the reaction MoF2* → MoF* + F* on Mo(321) was studied in RPBE//rev-vdW-DF2 (remark: this method puts whole depositions too far uphill), where its ΔE of reaction with adsorbates at infinite separation equals -0.87 eV. Within RPBE//rev-vdW-DF2, the surface reaction NH₃_ads → NH₂_ads + H_ads on Ru(0001) with 9.8 × 10¹⁴ cm⁻² of preadsorbed NH (cell cross-section 1.02 nm^2) (remark: not checked against measurements; the layer rearranges into a higher form than its reference, and a lower one may exist) is found to have a ΔE of reaction with adsorbates at infinite separation of 0.55 eV.